DFT results

compound & symmetry & system & theory & remark & result & lab value \\
\hline
monoclinic C$_{12}$H$_{9}$NOS$_{2}$ & P2$_{1}$/c, no. 14 & - & DD-r2SCANH & - & calculated smallest direct gap 4.665 eV & - \\
hexagonal HfSSe & P6$_{3}$mc, no. 186 & uniaxial strain ∥ [1$\bar{1}$00]: +1.5%, transverse dimensions constant & DD-RSH-CAM & - & calculated smallest direct gap 2.277 eV & - \\
B7PAs2Sb4 & R3m & - & r²SCAN & - & calculated smallest direct gap 1.034 eV & - \\
orthorhombic C$_{6}$H$_{2}$Br$_{2}$N$_{2}$O & P2$_{1}$2$_{1}$2$_{1}$, no. 19 & under 2 GPa pressure & DD-r2SCANH & - & calculated smallest direct gap 3.849 eV & - \\
CoCl3 & C2/m & - & HSE & - & calculated smallest direct gap 3.057 eV & - \\
cuprite Cu$_{2}$O & - & - & DD-r2SCANH & - & calculated smallest direct gap 1.796 eV & band gap 2.1 eV (cuprite) \\
tetragonal Cd$_{2}$SiTe$_{4}$ & I$\bar{4}$2m, no. 121 & lattice fixed to that of Hg$_{2}$SiTe$_{4}$ & HSE & - & calculated smallest direct gap 2.377 eV & - \\
Ag4SeF2 & I4/mmm & - & HSE06+D3 & - & calculated smallest direct gap 3.221 eV & - \\
triclinic Cd$_{4}$Mg$_{4}$SSe$_{4}$Te$_{3}$ & P1, no. 1 & lattice fixed to that of Mg$_{4}$Pb$_{4}$Te$_{3}$SSe$_{4}$ & MN12-SX & - & calculated smallest direct gap 1.933 eV & - \\
PbCd2STe2 & Imm2 & - & mBEEF & - & calculated smallest direct gap 1.631 eV & - \\
rhombohedral Cl$_{4}$CuLi$_{3}$ & R3m, no. 160 & - & HSE & - & calculated smallest direct gap 3.649 eV & - \\
tetragonal Ge$_{4}$PbS$_{3}$Te$_{2}$ & I4mm, no. 107 & - & LDA & doubtful: the gap is so narrow that the bands may be crossed or inverted & calculated smallest direct gap 0.245 eV & - \\
orthorhombic CCsN & Pmmn, no. 59 & - & r2SCAN+SOC & - & calculated smallest direct gap 5.682 eV & - \\
tetragonal Ag$_{2}$NbO$_{4}$Tl & I$\bar{4}$2m, no. 121 & - & DD-r2SCANH & - & calculated smallest direct gap 4.084 eV & - \\
Mg2Pb5Se2Te5 & R3m & - & B1WC & - & calculated smallest direct gap 1.213 eV & - \\
cubic CoH$_{6}$LiNa$_{2}$ & Fm$\bar{3}$m, no. 225 & - & LDA & - & calculated smallest direct gap 1.843 eV & - \\
orthorhombic CdMg$_{4}$S$_{3}$Te$_{2}$ & Imm2, no. 44 & - & HSE & - & calculated smallest direct gap 2.458 eV & - \\
Sn2H2Cl4 & P21/c & -1% biaxial strain in the (001) plane & PBE0 & - & calculated smallest direct gap 5.095 eV & - \\
zinc-blende CdSe & F-43m & - & evGW0@r2SCAN & - & calculated smallest direct gap 1.645 eV & band gap 1.7 eV (sphalerite, 300 K, direct) \\
gamma-InSe & - & - & evGW0@r2SCAN & - & calculated smallest direct gap 1.379 eV & smallest direct gap 1.35 eV (rhombohedral) \\
SnTe & Pnma & - & HSE & - & calculated smallest direct gap 0.981 eV & SnTe (Fm-3m): band gap 0.3 eV (0 K) \\
SnGe5Se5Te & P3m1 & - & HSE12s & - & calculated smallest direct gap 0.723 eV & - \\
monoclinic Cd$_{3}$Pb$_{3}$Se$_{2}$Te$_{4}$ & Cm, no. 8 & lattice fixed to that of Cd$_{3}$Hg$_{3}$Se$_{2}$Te$_{4}$ & r²SCAN & - & calculated smallest direct gap 1.115 eV & - \\
orthorhombic CuLi$_{2}$S$_{2}$Se$_{2}$Ta & Fmm2, no. 42 & - & r²SCAN & - & calculated smallest direct gap 1.596 eV & - \\
rhombohedral Hg$_{5}$MgSe$_{6}$ & R3, no. 146 & - & r²SCAN & doubtful: the gap is so narrow that the bands may be crossed or inverted & calculated smallest direct gap 0.073 eV & - \\
tetragonal BaO$_{6}$SrVY & I$\bar{4}$, no. 82 & lattice fixed to that of BaSrYTaO$_{6}$ & LDA & - & calculated smallest direct gap 1.399 eV & - \\
MgZnTiO4 & Cm & - & r²SCAN & - & calculated smallest direct gap 2.787 eV & - \\
C16H24Cl2N2O4 & P-1 & +1% biaxial strain in the (001) plane & rVV10 & - & calculated smallest direct gap 1.598 eV & - \\
monoclinic C$_{6}$H$_{9}$NO$_{4}$S & P2$_{1}$/c, no. 14 & under 2 GPa pressure & HSEsol & - & calculated smallest direct gap 4.827 eV & - \\
orthorhombic Pt$_{3}$Rb$_{2}$S$_{4}$ & Fmmm, no. 69 & - & LDA & - & calculated smallest direct gap 1.381 eV & - \\
rhombohedral HfIn$_{2}$MgO$_{6}$ & R$\bar{3}$, no. 148 & uniaxial strain ∥ [1$\bar{1}$00]: -1.5%, transverse dimensions constant & HSE & - & calculated smallest direct gap 4.362 eV; hole mass (harmonic mean over directions) 1.546 m_e; energy relative to the unstrained cell 2.753 meV/atom; uniaxial stress, positive in tension -4.291 GPa & - \\
tetragonal Ba$_{2}$Hf$_{3}$O$_{9}$Sr & P4/mmm, no. 123 & under 6 GPa pressure & WC & - & calculated smallest direct gap 3.747 eV & - \\